Crystal & Symmetry & Case & Functional & Remark & Result \\
\hline
alpha-quartz silica & P3₂21 & C substitutional on Si adjacent to interstitial O, charge -1, spin 1/2, about C1 symmetry, nucleus: O with 1 Si at 1.64 Å, part of the defect and with the most spin & PBEsol on HSE06 geometries & this charge is never the stable one & isotropic ¹⁷O hyperfine coupling a -25.2 MHz; axial ¹⁷O hyperfine coupling b (A∥ = a + 2b) -112 MHz; quadrupole coupling eQVzz/h of ¹⁷O -10.2 MHz; net spin on the atom (in its Voronoi cell) 0.725 electrons \\
monoclinic hafnium oxide & P2₁/c & Si substitutional on Hf adjacent to a N interstitial defect, charge 0, spin 1/2, about C1 symmetry, nucleus: O with 1 N at 1.33 Å and 2 Hf at 2.14 to 2.15 Å, 1.33 Å from the atom with the most spin & PBEsol on HSE06 geometries & this charge is never the stable one & isotropic ¹⁷O hyperfine coupling a -5.93 MHz; axial ¹⁷O hyperfine coupling b (A∥ = a + 2b) -33.5 MHz; net spin on the atom (in its Voronoi cell) 0.195 electrons \\
sapphire (alumina) & - & C substitutional on O adjacent to a H interstitial defect, charge 0, spin 1/2, about C1 symmetry, nucleus: O with 4 Al at 1.87 to 1.99 Å, 2.7 Å from the atom with the most spin & DD-PBE0 on HSE06 geometries & - & isotropic ¹⁷O hyperfine coupling a -23.4 MHz; axial ¹⁷O hyperfine coupling b (A∥ = a + 2b) -6.23 MHz; quadrupole coupling eQVzz/h of ¹⁷O 2.29 MHz; net spin on the atom (in its Voronoi cell) 0.035 electrons \\